DFT results

When Ga at the Ge position (Ga_Ge) (7-fold site) in TaBGe2 (P3m1) (1/18 substitution) is calculated with DFT-PBEsol, the ΔE_sub is 0.27 eV.
When Co2Mn (0001) (P-3m1) (11.9 Å thick) is calculated with DFT-r2SCAN (remark: doubtful), the WF is 4.79 eV.
We ran MACE-MPA-0 (machine-learned potential) on a neutral S monovacancy (V_S) (site 1 of 2) in Sn2S3Te (Ima2) (24-atom cell, μ_i = μ_i(pure element)) and found that its defect formation energy is 1.09 eV.
When AlScN2 (110) (P4/mmm) (6.5 Å thick) is calculated with DFT-PBE, the theoretical E_g is 1.22 eV.
When a neutral Ni monovacancy (V_Ni) in rock-salt NiO (32-site supercell, μ_O at the O-rich limit) is calculated with DFT-PBE (remark: doubtful), the defect formation energy is -2.76 eV.
When P at the C position (P_C) in PbGeCSi (R3m) (25% P doping) is calculated with AM05, the average DOS within approximately ±0.4 eV of the Fermi level is 0.189 states/eV per atom.
When Al2CuAg (110) (P4mm) (4.0 Å thick) is calculated with DFT (LDA), the average DOS within approximately ±0.2 eV of the Fermi level is 0.386 states/eV per atom.
We ran r2SCAN+rVV10 on a sheet of Ga3P3H2 (R3m) (1 layer) and found that its theoretical minimum direct energy gap is 1.696 eV.
When N at the O position (N_O) (site 2 of 2) in ZnCdSiO4 (I212121) (1/16 substitution) is calculated with DFT-PBEsol, the theoretical maximum bandgap in the neighbourhood of the Fermi energy is 0.890 eV and the theoretical energy separation between the highest filled and lowest empty states is 0.890 eV.
We ran DFT-r2SCAN on a freestanding sheet of Zn2PBr (R3m) (1L nanosheet) (remark: doubtful) and found that its ionisation energy is 4.45 eV.
We ran revPBE on FeCuOSe (11-20) (P3m1) (5.2 Å thick) (remark: not the ground state) and found that its net magnetic moment μ is 0.89 μB/atom.
We ran LAK on PbCdSeTe (11-20) (P3m1) (9.2 Å thick) and found that its conduction band minimum below the vacuum level is 3.24 eV.